GeTe2O8 in C2/m
functional: vdW-DF3-opt2
volume: 12.8 Å³/atom

Cs₃Ag in P2₁/m
functional: r2SCAN
volume: 83.8 Å³/atom